compound & system & functional & remark & result \\
\hline
gaseous Ru(C6H6)(chd) & chd: 1,3-cyclohexadiene & PBE0-D3(BJ) & - & dipole moment μ 1.79 D; highest occupied molecular orbital (HOMO) level -5.39 eV; calculated H-L gap 5.12 eV; ZPE 597.6 kJ/mol; S$_{m}$° (T = 298 K) 427 J/(mol K) \\
gaseous Ni(CO)2(NMe3) & name: dicarbonyl(trimethylamine)nickel & ωB97M-V without VV10//ωB97X-D3(BJ) & - & μ 5.15 D \\
gaseous MgCl(NHtBu) & - & PBE0-D3(BJ) & - & electric dipole moment 2.78 D; energy of the highest-lying occupied molecular orbital -6.12 eV; calculated H-L gap 5.05 eV; zero-point vibrational energy 363.0 kJ/mol; standard-state entropy at 298 K 404 J/(mol K); strongest infrared absorption peak, harmonic wavenumber 129 cm^-1 \\
gaseous AlCpCl2 & name: dichloro(cyclopentadienyl)aluminium & ωB97M-V without VV10//ωB97X-D3(BJ) & - & μ 4.08 D \\
gaseous InMe(NMe2)2 & name: bis(dimethylamido)(methyl)indium & ωB97M-V without VV10//ωB97X-D3(BJ) & - & μ 0.64 D \\
beryllium–arsenic neutral-atom pair in isolation & lowest-lying state found, taken as positive with the positive pole at As & scalar-relativistic r²SCAN & - & dipole at 1.4 Å internuclear separation -2.74 D; dipole at 1.5 Å internuclear separation -3.04 D; dipole at 1.6 Å internuclear separation -3.23 D; dipole at 1.8 Å internuclear separation -3.43 D; dipole at 2 Å internuclear separation 0.18 D \\
yttrium–niobium neutral-atom pair in isolation & lowest-lying state found, taken as positive with the positive pole at Nb & scalar-relativistic r²SCAN & - & dipole at 1.4 Å internuclear separation -0.23 D; dipole at 1.5 Å internuclear separation -0.55 D; dipole at 1.6 Å internuclear separation -0.91 D; dipole at 1.8 Å internuclear separation -1.64 D; dipole at 2 Å internuclear separation -2.04 D; dipole at 2.2 Å internuclear separation -1.98 D \\
gaseous Mg(C6H13N)(C5H5)2 (C6H13N has SMILES NC1CCCCC1) & from the crystal with space group P21/c, 8 formula units per primitive cell & rev-vdW-DF2 & - & dipole moment μ 4.87 D; average Mg-C bond distance 2.675 angstrom; average Mg-N bond distance 2.132 angstrom \\
gaseous SbH2(nPr) & - & PBE0-D3(BJ) & - & electric dipole moment 0.92 D; energy of the highest-lying occupied molecular orbital -6.88 eV; calculated H-L gap 6.39 eV; zero-point vibrational energy 281.2 kJ/mol; standard-state entropy at 298 K 345 J/(mol K); strongest infrared absorption peak, harmonic wavenumber 1943 cm^-1 \\
gaseous TiCl3(NSi2H6) & name: trichloro(disilylamido)titanium & ωB97M-V without VV10//ωB97X-D3(BJ) & - & μ 2.36 D \\
gaseous Ti(vinyl)Cl3 & - & PBE0-D3(BJ) & - & electric dipole moment 2.09 D; energy of the highest-lying occupied molecular orbital -8.62 eV; calculated H-L gap 5.34 eV; zero-point vibrational energy 119.1 kJ/mol; standard-state entropy at 298 K 402 J/(mol K); strongest infrared absorption peak, harmonic wavenumber 510 cm^-1 \\
gaseous ZrCl2 & - & PBE0-D3(BJ) & a ground state's spin is unsure & electric dipole moment 1.77 D; energy of the highest-lying occupied molecular orbital -5.70 eV; calculated H-L gap 2.91 eV; zero-point vibrational energy 4.9 kJ/mol; standard-state entropy at 298 K 310 J/(mol K); strongest infrared absorption peak, harmonic wavenumber 402 cm^-1 \\
silicon–chlorine neutral-atom pair in isolation & lowest-lying state found, taken as positive with the positive pole at Cl & scalar-relativistic r²SCAN & - & dipole at 0.4 Å internuclear separation -0.51 D; dipole at 0.45 Å internuclear separation -0.62 D; dipole at 0.5 Å internuclear separation -0.65 D; dipole at 0.6 Å internuclear separation 1.05 D; dipole at 0.7 Å internuclear separation 1.43 D; dipole at 0.8 Å internuclear separation 1.65 D \\
gaseous ZnC11H17, the monomer of Zn2(C11H17)2 (C11H17 has SMILES CCc1c(C)c(C)[c-](C)c1C) & from the crystal with space group P-1, 2 formula units per primitive cell & rev-vdW-DF2 & - & dipole moment μ 0.87 D \\
gaseous ScCl3(NH2Me) & - & PBE0-D3(BJ) & - & electric dipole moment 5.64 D; energy of the highest-lying occupied molecular orbital -8.60 eV; calculated H-L gap 7.09 eV; zero-point vibrational energy 187.2 kJ/mol; standard-state entropy at 298 K 421 J/(mol K); strongest infrared absorption peak, harmonic wavenumber 453 cm^-1 \\
gaseous GaCl3(OMe2) & - & PBE0-D3(BJ) & - & electric dipole moment 5.60 D; energy of the highest-lying occupied molecular orbital -8.71 eV; calculated H-L gap 7.81 eV; zero-point vibrational energy 227.1 kJ/mol; standard-state entropy at 298 K 438 J/(mol K); strongest infrared absorption peak, harmonic wavenumber 922 cm^-1 \\